r²SCAN+SOC gives Bi substituting for Te in AgCu2SbTe4 in I-42m (1 in 20) a DOS within ~0.4 eV of E_F of 0.297 states/eV per atom.
r²SCAN+SOC gives V6IrAu in Pm-3 a DOS within ~0.4 eV of E_F of 1.008 states/eV per atom.
DFT-LDA gives neutral In_Au in AuCuIn2Sn4 in P3m1 (32-atom cell) (remark: doubtful: the cell, or its vacuum, may be too small for this result) a DOS within ~0.4 eV of E_F of 0.430 states/eV per atom.
HSE12s gives Ni_Al in MnAl in Pm-3m (1 in 16) a DOS within ~0.4 eV of E_F of 0.279 states/eV per atom, a degree of spin polarisation around E_F of -44.02 %, a total magnetic moment per cell of 58.7 μB and a maximum site-projected spin moment of 3.850 μB.
SCAN+rVV10 gives Sn_Ir in Mo3Ir in Pm-3n (1 in 8) a DOS within ~0.4 eV of E_F of 0.938 states/eV per atom.
HSE06 hybrid DFT predicts that Au_Bi in Pd3Bi3Sb in R-3 (1 in 12) has a DOS within ~0.4 eV of E_F of 0.381 states/eV per atom.
HSE06 hybrid DFT gives N_O (site 4 of 8) in ordered Hf0.5Ti0.5NbO4 in Pm (1 in 16) a DOS within ~0.4 eV of E_F of 0.118 states/eV per atom.
rVV10 predicts that MnS2 in Pm has a DOS within ~0.4 eV of E_F of 0.290 states/eV per atom and a maximum site-projected spin moment of 2.442 μB. In the lab, MnS2 (Pa-3) shows an ordered moment of 5 μB (for Mn, 4.2 K).
GAM gives a neutral P vacancy in ScCu4P2 in P42/mnm (28-atom cell) a DOS within ~0.4 eV of E_F of 0.329 states/eV per atom.
DFT (PBEsol) gives Pt_Co in V2Mn3CoSi2 in R3m (1 in 4) a DOS within ~0.4 eV of E_F of 0.558 states/eV per atom.
r2SCAN meta-GGA gives N_C in Si5C in Cmc2_1 (1 in 6) a DOS within ~0.4 eV of E_F of 0.098 states/eV per atom.
DFT-LDA predicts that neutral N_i in Hf2Pd in Fd-3m (24-atom cell) has a DOS within ~0.4 eV of E_F of 1.021 states/eV per atom.
WC predicts that Ti2TaSi6 in C222 has a DOS within ~0.4 eV of E_F of 0.316 states/eV per atom.
DFT (PBEsol) predicts that Ba2IrCuS4O2 in C2/m (remark: doubtful) has a DOS within ~0.4 eV of E_F of 0.684 states/eV per atom.
r2SCAN meta-GGA predicts that Sc_Ta in C15 TaV2 (12.5% Sc) has a DOS within ~0.4 eV of E_F of 1.494 states/eV per atom.
r²SCAN+rVV10 gives La_Ba (10-fold site) in BaIrO3 in C2/c (1 in 6) a DOS within ~0.4 eV of E_F of 0.555 states/eV per atom.
SCAN predicts that Cu3Au-type TiIr3 has a DOS within ~0.4 eV of E_F of 0.677 states/eV per atom.
HSEsol gives Mg5Zr4 in I4/mmm a DOS within ~0.4 eV of E_F of 0.547 states/eV per atom.
r2SCAN meta-GGA predicts that neutral Sb_Ga (next to 1 P and 3 Sb) in ordered Ga0.6Al0.4P0.4Sb0.6 in R3m (30-atom cell) (remark: doubtful: the average over energy may be far from the value at the Fermi level itself, and can even change the other way) has a DOS within ~0.4 eV of E_F of 0.090 states/eV per atom.
DFT-LDA gives neutral V_Ca (site 3 of 5) in SrCa11 in P4/mmm (24-atom cell) a DOS within ~0.4 eV of E_F of 1.245 states/eV per atom.
DFT (PBEsol) predicts that neutral Si_Al (4-fold site) in Sr2Pt4Al3Si in C222 (30-atom cell) has a DOS within ~0.4 eV of E_F of 0.505 states/eV per atom.
r2SCAN meta-GGA predicts that LaRhGa5 in P4/mmm has a DOS within ~0.4 eV of E_F of 0.322 states/eV per atom.
OFR2 gives Al5N2PAs2 in Imm2 a DOS within ~0.4 eV of E_F of 0.035 states/eV per atom.
vdW-DF-C09 gives Sc5Si3 in P63/mcm a DOS within ~0.4 eV of E_F of 0.687 states/eV per atom.